DFT results

crystal & system & functional & remark & result \\
\hline
H elimination from Mo((CH₃)₃CN)2Cl₂* to Mo(CH₃C(CH₂)(CH₃)N)((CH₃)₃CN)Cl₂* + H* on the Cl-covered (6.8 per nm²) (110) face of molybdenum & in-plane cell area 1.75 nm² & harmonic transition-state theory on r²SCAN+rVV10//rev-vdW-DF2 & the same calculation in rev-vdW-DF2 missed its lab check on clean surfaces' barriers; may be too fast, as any rise to the separated fragments isn't counted & log10 of the reactive sticking probability at 300 °C, assuming no blocking by the layer 0.0 \\
the reaction H2O2* → OOH* + H* on Rh(111) precovered with 1.9 acac per nm² & 1.57 nm² cell, acac: acetylacetonate & harmonic transition-state theory on optB88-vdW//rev-vdW-DF2 & the same calculation in rev-vdW-DF2 missed its lab check on clean surfaces' barriers; any barrier to entering the layer is left out; only an estimate, as no saddle converged; may be too fast, as any rise to the separated fragments isn't counted; a reactant or product has no intact minimum; further bonds break past the saddle & log10 of the reactive sticking probability at 300 °C, assuming no blocking by the layer -0.2 \\
reaction IrCl(CO)3* → Ir(CO)3* + Cl* on Si-terminated IrSi(011) (axes b < a < c) precovered with 3.8 N(CH3)2 per nm² & in-plane cell area 1.57 nm² & harmonic transition-state theory on r²SCAN+rVV10//rev-vdW-DF2 & the same calculation in rev-vdW-DF2 missed its lab check on clean surfaces' barriers; any barrier to entering the layer is left out; may be too fast, as any rise to the separated fragments isn't counted & log10 of the reactive sticking probability at 300 °C, assuming no blocking by the layer 0.0 \\
CH₃CH₂OH* → CH₃CHOH* + H* step on the (0001) facet of Ru precovered with 1.3 DMPD per nm² & 1.59 nm² cell, dmpd: 2,4-dimethylpentadienyl & harmonic transition-state theory on optB88-vdW//rev-vdW-DF2 & the same calculation in rev-vdW-DF2 missed its lab check on clean surfaces' barriers; any barrier to entering the layer is left out & log10 of the reactive sticking probability at 300 °C, assuming no blocking by the layer -3.5 \\
reaction Ti(C6H6)2* → Ti(cyclo[CCHCHCHCHCH])(C6H6)* + H* on Si-terminated C54-TiSi2(111) precovered with 8.8 Cl per nm² & in-plane cell area 1.82 nm² & harmonic transition-state theory on r²SCAN+rVV10//rev-vdW-DF2 & the same calculation in rev-vdW-DF2 missed its lab check on clean surfaces' barriers; the layer has a lower arrangement that the search missed; the barrier may be far too high, as the path may not begin at the reactant's lowest pose; the surface itself rearranges; the layer rearranges into a higher form than its reference, and a lower one may exist; may include a further rebuilding of the surface; any barrier to entering the layer is left out; only an estimate, as no saddle converged; may be too fast, as any rise to the separated fragments isn't counted & log10 of the reactive sticking probability at 300 °C, assuming no blocking by the layer -0.4 \\
Ir(CH₂CHCH₂)₃* → Ir(CH₂CHCH₂)₂(CH₂CCH₂)* + H* on Ir(211) already carrying 7.7 × 10¹⁴ CO/cm² & in-plane cell area 1.82 nm² & harmonic transition-state theory on RPBE//rev-vdW-DF2 & any barrier to entering the layer is left out; may be too fast, as any rise to the separated fragments isn't counted & log10 of the reactive sticking probability at 300 °C, assuming no blocking by the layer -29.9 \\
the reaction SiH2I2* → SiHI2* + H* on Co/Si-terminated CoSi(100) precovered with 5.1 I per nm² & 1.17 nm² cell & harmonic transition-state theory on RPBE//rev-vdW-DF2 & the layer rearranges into a higher form than its reference, and a lower one may exist; the search may have missed a lower arrangement of the layer; any barrier to entering the layer is left out & log10 of the reactive sticking probability at 300 °C, assuming no blocking by the layer -20.4 \\
reaction Ru(CO)₅* → Ru(CO)₄* + CO* on Al-terminated RuAl(100) precovered with 6.2 CH₃ per nm² & in-plane cell area 1.61 nm² & harmonic transition-state theory on RPBE//rev-vdW-DF2 & may be too fast, as any rise to the separated fragments isn't counted & log10 of the reactive sticking probability at 300 °C, assuming no blocking by the layer -35.2 \\
bond cleavage in NiCl₂* yielding NiCl* and Cl* on the Al/Ni-terminated (110) facet of NiAl decorated with Ni adatoms at 22.4 nm⁻² & in-plane cell area 0.94 nm² & harmonic transition-state theory on optB88-vdW//rev-vdW-DF2 & the same calculation in rev-vdW-DF2 missed its lab check on clean surfaces' barriers; the saddle has no imaginary mode on a rigid slab; the surface itself rearranges; the program warned about an electronic state; the layer rearranges into a higher form than its reference, and a lower one may exist; the saddle is mainly another motion than the bond's breaking & log10 of the reaction probability per gas-surface collision at 300 °C 0.0 \\
the reaction Cu(hfac)(cod)* → Cu(hfac)* + cod* on Al-terminated θ-CuAl2(001) precovered with 15.9 Al per nm² & 1.83 nm² cell, cod: 1,5-cyclooctadiene, hfac: hexafluoroacetylacetonate & harmonic transition-state theory on r²SCAN+rVV10//rev-vdW-DF2 & the same calculation in rev-vdW-DF2 missed its lab check on clean surfaces' barriers; the saddle has no imaginary mode on a rigid slab; the surface itself rearranges; may be too fast, as any rise to the separated fragments isn't counted & log10 of the reaction probability per gas-surface collision at 300 °C 0.0 \\